Computed values

Q: What does r²SCAN give for near-interface oxygen vacancy in a-HfO2/a-InGa3Zn2O8 (at a depth of 6.3 Å in amorphous InGa3Zn2O8 from interface 1, with 2 Ga and 1 In nearest neighbors) (remark: one site in one model; one charge is only metastable; the glass itself may hold the carrier; a nearby site is lower; a lower state of another sort isn't counted; a lower structure may be missing; the same calculation in HSE06 missed its lab check)?
A: The thermodynamic transition level ε(+2/+1) relative to the valence band maximum of amorphous InGa3Zn2O8 is 1.79 eV.

Q: What does TASK give for oxygen vacancy with incorporated nitrogen near the interface between amorphous Al2O3 and the amorphous InGa3Zn2O8 beneath it (within non-crystalline InGa3Zn2O8, 0.3 Å from interface no. 1) (remark: one site in one model; a nearby site is lower; a lower state of another sort isn't counted; includes a wider rearrangement of the stack; the same calculation in HSE06 missed its lab check)?
A: The thermodynamic transition level ε(+3/+2) relative to the valence band maximum of amorphous InGa3Zn2O8 is 1.37 eV.